α-cristobalite SiO2(101) with 4.9 single silanols per nm², surface O atom (bonded to Si, and to Hf of the adsorbate; 0.4 Å below the adsorbate-free surface's top heavy atom) beside the adsorbed product of the step O-Hf(NEtMe)3* + O3 → O-Hf(NEtMe)2(NMeCHMe-OOOH)* (earlier: Hf(NEtMe)4 binds at O-H and loses NEtMe as HNEtMe), coverage 0.61 per nm² | r²SCAN on r²SCAN+rVV10 geometries (remark: the product may have lower forms) | Bader charge of O (ground state) -1.49 e | Bader charge of O (with the core hole, counting its charge) -0.85 e
gas-phase reaction MoH2Cp2 + HOSiH2OSiH2OH → MoH(OSiH2OSiH2OH)Cp2 + H2, path: proton relay through the neighboring OH; second reactant: a molecular model of a pair of neighbouring silanols; surface modeled: silica | transition-state theory with Eckart tunneling on PW6B95-D3(BJ)//ωB97X-D3(BJ) (remark: not checked against measurements; the direct proton transfer may be lower) | log10 of the rate constant in cm³ molecule⁻¹ s⁻¹ (100 °C, high-pressure limit) -36.7 | log10 of the rate constant in cm³ molecule⁻¹ s⁻¹ (200 °C, high-pressure limit) -32.4 | log10 of the rate constant in cm³ molecule⁻¹ s⁻¹ (300 °C, high-pressure limit) -29.6 | log10 of the rate constant in cm³ molecule⁻¹ s⁻¹ (400 °C, high-pressure limit) -27.5
reaction Ti(CH3CH(CH2)CH3)(N(CH3)2)2Cl* + H* → Ti(N(CH3)2)2Cl* + CH3CH(CH3)CH3* on Al-terminated Al3Ti(110) | harmonic transition-state theory on optB88-vdW//rev-vdW-DF2 (remark: the same calculation in rev-vdW-DF2 missed its lab check on barriers) | log10 of the forward rate constant in s⁻¹ (200 °C, per site at unit coverages) 9.2 | log10 of the forward rate constant in s⁻¹ (300 °C, per site at unit coverages) 10.0 | log10 of the forward rate constant in s⁻¹ (400 °C, per site at unit coverages) 10.5 | log10 of the backward rate constant in s⁻¹ (300 °C, per site at unit coverages) -1.5
(001) orthorhombic scandium monosilicide surface [Cmcm], axes: 4.0 × 9.9 × 3.7 Å | r²SCAN+rVV10//rev-vdW-DF2 (remark: not checked against measurements) | surface energy 1.64 J/m2
rutile (titania), vacant O site complexed with Al on the Ti site, charge 0, spin 1/2, about C1 symmetry, nucleus: O with 1 Al at 1.76 Å and 2 Ti at 1.84 to 2.01 Å, 2.01 Å from the atom with the most spin | PBEsol on HSE06 geometries | isotropic ¹⁷O hyperfine coupling a 2.74 MHz | axial ¹⁷O hyperfine coupling b (A∥ = a + 2b) -0.88 MHz | quadrupole coupling eQVzz/h of ¹⁷O 1.15 MHz | net spin on the atom (in its Voronoi cell) 0.007 electrons
breakup of free Co(CO)(NO)(OH$_{2}$)⁺ into the H$_{2}$O⁺ fragment ion and its neutral partner Co(CO)(NO) | ωB97M-V//ωB97X-D3(BJ) (remark: not checked against measurements; spin-contaminated) | dissociation energy at 0 K 6.65 eV
V_O–H complex with a single H in low-density a-InGaZnO$_{4}$ (density 5.53 g/cm³) | HSE06 (remark: a learned potential made the glass; not checked against measurements) | standard deviation over sites of the reaction energy per H of filling the vacancy from H2 gas (charge 0 when empty and +1 when filled, Fermi level at the conduction band minimum) 0.41 eV | standard deviation over sites of the reaction energy per H of filling the vacancy from H2 gas (charge +2 when empty and +1 when filled, Fermi level at the conduction band minimum) 0.43 eV
cubic elemental silver [Fm$\bar{3}$m], unsupported Ø 0.56 nm nanowire with [111] axial orientation, made, 10 atoms per repeat | RPBE on rescaled r²SCAN geometries (remark: this method missed its lab check on elements' work functions; partly reconstructed from the ideal cut; may not be converged in k-points) | work function 4.04 eV
breaking of the Mo-O bond in a cluster model of MoO$_{3}$, MoO$_{2}$(OH)-OMoO$_{2}$OH, by HF with H$_{3}$O⁺ participation in the aqueous phase, 3 further explicit waters, etchant at 1 mol/L, its parts already together, a path on which the metal first binds the new group | ωB97M-V/C-PCM//B3LYP-D4 (remark: this method missed its lab check; rough, as its top isn't a saddle; B3LYP-D4 and ωB97M-V disagree, so the saddle may be misplaced; the metal has fewer neighbors than in many solids, so may react far more easily than its film; the metal may hold too few waters; ωB97M-V's barriers on metals are below measured ones; forms with a further bridge, which can be much lower, were left out) | Gibbs energy barrier at 25 °C (largest rise from the reactants or any minimum reached first) 56.9 kJ/mol | log10 of the Eyring rate per bond in s⁻¹ (25 °C, 1 mol/L of preassociated etchant) 2.8
gas-phase dissociation ScH(vinyl)2 → ScH(vinyl) + C2H3 | B2GP-PLYP-D3(BJ)//ωB97X-D3(BJ) (remark: not checked against measurements) | bond dissociation energy at 0 K 3.61 eV
monoclinic yttrium aluminum nitride (YAl$_{3}$N$_{4}$) [Cm], interstitial Ru, an ordered alloy | r2SCAN (remark: the guest may have taken a host atom's site) | Bader charge of the Ru atom (defect charge +4) 1.15 e
perovskite CaTiO$_{3}$ supercell of 8 formula units with 2 Ti replaced by Ta and 1 Ca removed, lowest arrangement found, stress-free, space group P1, pseudocubic axes a ≤ b ≤ c | LDA (remark: not checked against measurements) | lattice constant a 3.778 Å | lattice constant b 3.783 Å | lattice constant c 3.804 Å | volume per formula unit 54.36 Å³ | mean bond angle at the anions that join octahedra 153.0 degrees | largest deviation of a cell angle from 90° 1.3 degrees